Computed values

formula, space group, system, method, remark, result
low-cristobalite SiO2(101) carrying 4.9 single (Q³) SiOH groups per 100 Å², -, "reaction B-O-H* + AlMe3 → B-O-AlMe2* + CH4 (next cycle's ligand exchange; following O-H* + BCl3 → O-BCl2* + HCl and then O-BCl2* + H2O → O-BCl(OH)* + HCl and then O-BCl(OH)* + H2O → O-B(OH)2* + HCl; the grafted B is bonded to one O of the surface), 1.63 nm² cell", RPBE//r2SCAN+rVV10, not checked against measurements; other bonds change too, "reaction energy (from the separated reactants to the separated products) -1.79 eV; reaction energy (from the separated reactants to the adsorbed products, before desorption) -1.65 eV; desorption energy of the gaseous product -0.14 eV"
amorphous InZnO_x (In/Zn = 5/1), -, "O atom (bonded to 3 In and 1 Zn; 3.91 Å from the defect) at an O vacancy holding one H (charge +1; as H on metal; the missing O was bonded to 4 In; nearest metals In at 2.0 Å, In at 2.4 Å, In at 2.4 Å, In at 2.9 Å and In at 3.4 Å)", r²SCAN, such values missed their lab check; a learned potential made the glass, quadrupole coupling C_Q of ¹⁷O 2.39 MHz; field-gradient asymmetry η 0.47
GeTe, "R3m, rhombohedral", "polar rhombohedral structure, in compression along [10-10], other stresses relaxed", r²SCAN, past the first instability in r2SCAN, "transverse strain (along [-12-10], at 20% compressive strain) 8.2 %; transverse strain (along [-12-10], at 21% compressive strain) 9.6 %; transverse strain (along [-12-10], at 21.7% compressive strain) 10.6 %; transverse strain (along [-12-10], at 22% compressive strain) 11.2 %; transverse strain (along [-12-10], at 22.5% compressive strain) 12.3 %; transverse strain (along [-12-10], at 23% compressive strain) 13.5 %"
monoclinic HfO2, -, "complex formed by a Hf vacancy defect and a W substitutional on Hf, charge -3, spin 1/2, about C1 symmetry, nucleus: O with 3 Hf at 2.08 to 2.27 Å and 1 W at 2.31 Å, 2.31 Å from the atom with the most spin", r2SCAN on HSE06 geometries, in a test radical the isotropic part was over 25% off the all-electron value, isotropic ¹⁷O hyperfine coupling a -6.38 MHz; axial ¹⁷O hyperfine coupling b (A∥ = a + 2b) -3.02 MHz